Within MACE-MPA-0 (machine-learned potential), Sn2IrCuIn2 [R-3m, No. 166] is found to have a lowest zone-centre optic mode frequency (negative when imaginary) of 50.39 cm⁻¹.
Within EAM (force field), TiAgAl2 [P4/mmm] (remark: doubtful: it relaxed to a cell whose proportions differ from the given one's by over 8%) is found to have a lowest zone-centre optic mode frequency (negative when imaginary) of 75.82 cm⁻¹.
Within PET-OMat-S (machine-learned potential), Ni3Fe2Mn [P2/m, No. 10] is found to have a lowest zone-centre optic mode frequency (negative when imaginary) of 113.3 cm⁻¹.
Within DFT-PBEsol, ordered Sc0.8In0.2N [C2/m, No. 12] is found to have a lowest zone-centre optic mode frequency (negative when imaginary) of 128.3 cm⁻¹.
TiTa3C3 [R3m] was studied in DFT (LDA), where its lowest zone-centre optic mode frequency (negative when imaginary) equals 72.47 cm⁻¹.
Within PET-MAD-S 1.6 (machine-learned potential), In3P2As [I4/mmm, No. 139] is found to have a lowest zone-centre optic mode frequency (negative when imaginary) of 45.30 cm⁻¹.
ordered In0.8Ga0.2P [Imm2, No. 44] was studied in DFT-PBEsol, where its lowest zone-centre optic mode frequency (negative when imaginary) equals 55.78 cm⁻¹.
Within PET-OMAD-S (machine-learned potential), ZrTi2CN2 [I4/mmm, No. 139] is found to have a lowest zone-centre optic mode frequency (negative when imaginary) of 199.2 cm⁻¹.